Calculated properties

Compound & Space group & System & Functional & Remark & Result \\
\hline
In$_{8}$AuAg$_{3}$ & P422, No. 89 & - & DFT (PBEsol) & - & largest normal-mode wavenumber at the simulation cell's Brillouin-zone center 167.8 cm⁻¹; mixing energy relative to AgIn$_{2}$ and AuIn$_{2}$ in the I4/mcm structure -3.880 meV per atom \\
Ti4MoIr3 & I4/mmm & (100) surface, 6.6 Å film & HSE06 hybrid DFT & doubtful: it includes the strain energy of another functional's geometry & surface energy σ 2.6 J/m² \\
Cr2Mn3Al & P4/mmm & - & DFT (PBEsol) & - & calculated band gap 0.0 eV \\
PdLaSiGe & Amm2, No. 38 & - & rev-vdW-DF2 & doubtful: it includes the strain energy of another functional's geometry & mixing energy relative to LaPdGe$_{2}$ and LaPdSi$_{2}$ in the Cmcm structure 13.41 meV per atom \\
ZrPdSn & Pnma & (010) surface, 6.8 Å film & rev-vdW-DF2 & doubtful: it includes the strain energy of another functional's geometry & surface energy σ 1.5 J/m² \\
AlNiP & - & (110) slab, ~12 Å thick, indexed on the ordered crystal's axes & r2SCAN meta-GGA & - & workfunction 4.4 eV \\
Bi$_{2}$AuPtBa (100) & P2$_{1}$/m, No. 11 & 10.0-Å-thick slab & r2SCAN meta-GGA & - & workfunction 3.6 eV \\
Pb2SiGeO6 & Fm-3m & - & MACE-MPA-0 (machine-learned potential) & - & B$_{0}$ 167 GPa \\
GaNiMgSr & R3m, No. 160 & - & SevenNet-l3i5 (machine-learned potential) & - & C44 15.66 GPa; polycrystalline Poisson's ratio ν (Hill average) 0.309; polycrystalline longitudinal elastic wave velocity v$_{l}$ 4.121 km s⁻¹; isotropic aggregate V$_{S}$ 2.166 km s⁻¹; Θ$_{D}$ (elastic) 253.6 K \\
SnInPd$_{3}$ (100) & C2/m, No. 12 & 9.7-Å-thick slab & r2SCAN meta-GGA & - & surface energy σ 0.9 J/m² \\
Zr$_{6}$Hf$_{2}$ON & Fm$\bar{3}$m, No. 225 & - & HSE06 hybrid DFT & - & formation energy per atom -1.0 eV/atom \\
Ag3NO3Se & R3c & As substituting for N, 1 in 4 & DFT-LDA & doubtful: it includes the strain energy of another functional's geometry & ΔE$_{sub}$ -0.7 eV \\
Co$_{2}$Rh & P4/nmm, No. 129 & - & DFT-LDA & - & net magnetic moment μ 1.0 μ_B/atom \\
K2NiF4-type ZrBa$_{2}$O$_{4}$ & - & C-for-O substitution (next to 2 Zr), 1/20 substitution & DD-r2SCANH & - & calculated maximum bandgap in the neighbourhood of the Fermi energy 3.190 eV; calculated energy of the lowest unoccupied state relative to the highest occupied state 3.190 eV; net spin magnetization integrated over the cell 2 μB \\
monoclinic Co$_{3}$Se$_{4}$ & - & - & SCAN & - & mean density of states in a window of roughly ±0.4 eV centred on E$_{F}$ 0.500 states/eV per atom; spin polarisation near the Fermi level 11.88 %; maximum spin magnetic moment on a single atom 1.353 μB \\
YScAu2Ge2 & P3m1 & (11-20) surface, 4.4 Å film & DFT (PBEsol) & - & mean density of states in a window of roughly ±0.2 eV centred on E$_{F}$ 0.445 states/eV per atom \\
SnPb$_{3}$Se$_{4}$ (110) & P4/mmm, No. 123 & 6.1-Å-thick slab & HISS & - & calculated E$_{g}$ (direct) 1.861 eV \\
TaW2Mo & F-43m & (110) surface, 6.7 Å film & DFT (PBEsol) & - & mean density of states in a window of roughly ±0.2 eV centred on E$_{F}$ 1.019 states/eV per atom \\
CuIr$_{2}$O$_{6}$ (100) & P4$_{2}$/mnm, No. 136 & 6.7-Å-thick slab & HISS & - & workfunction 7.6 eV \\
Ga$_{6}$PdNi$_{3}$Ca & Amm2, No. 38 & - & r2SCAN meta-GGA & - & density ρ 7.357 g/cm^3; mean nearest-neighbour distance 2.499 Å; cell parameter a 3.918 Å; unit cell dimension b 7.001 Å; cell length c 12.19 Å; average distance between Pd and its 8 nearest neighbours 2.603 Å \\
GaB$_{2}$P$_{3}$ & Cm, No. 8 & As-for-P substitution (site 2 of 6), 1/12 substitution & r2SCAN meta-GGA & - & ΔE$_{sub}$ 0.5 eV \\
Ni$_{3}$RuLa$_{2}$Si$_{4}$ & P$\bar{4}$m2, No. 115 & - & r2SCAN+rVV10 & - & mean density of states in a window of roughly ±0.4 eV centred on E$_{F}$ 0.447 states/eV per atom \\
MgZrZn2 & Fm-3m & (110) surface, 11.5 Å film & PET-MAD-S 1.6 (machine-learned potential) & - & surface energy σ 1.3 J/m² \\
Rh$_{2}$S$_{3}$ & Pbcn, No. 60 & O-for-S substitution (site 1 of 2), 1/24 substitution & SevenNet-0+D3(BJ) (machine-learned potential) & - & ΔE$_{sub}$ 1.1 eV \\
AlInLa & P$\bar{6}$m2, No. 187 & - & DFT (PBEsol) & - & lowest zone-centre optic mode frequency (negative when imaginary) 72.34 cm⁻¹ \\
ScLaO$_{3}$ (11$\bar{2}$0) & P$\bar{6}$m2, No. 187 & 17.8-Å-thick slab & mBEEF & - & ionization potential 5.3 eV \\
VMo$_{2}$Se$_{2}$Te$_{4}$ & P3m1, No. 156 & neutral Se antisite on the Te site (site 1 of 4), supercell size: 36 atoms, reference: pure elements & PET-OMat-S (machine-learned potential) & doubtful: it includes the strain energy of another functional's geometry & E$_{form}$ -0.6 eV \\
Al$_{3}$InN$_{2}$As$_{2}$ (11$\bar{2}$0) & P3m1, No. 156 & 3.6-Å-thick slab & HSE06 hybrid DFT & - & ionization potential 6.0 eV \\
La6NO5 & C2/m & - & r2SCAN meta-GGA & - & formation energy per atom -2.8 eV/atom \\
Al$_{4}$Mo & Cm, No. 8 & Zn-for-Al substitution (site 1 of 7), 1/24 substitution & WC & doubtful: it includes the strain energy of another functional's geometry & ΔE$_{sub}$ 0.7 eV \\
Ga$_{5}$RuHf & P4/mmm, No. 123 & W-for-Hf substitution, 1/4 substitution & PET-MAD-S 1.6 (machine-learned potential) & - & ΔE$_{sub}$ 2.8 eV \\
AuLaN (100) & P4/nmm, No. 129 & 5.5-Å-thick slab & DFT (PBEsol) & - & surface energy σ 1.5 J/m² \\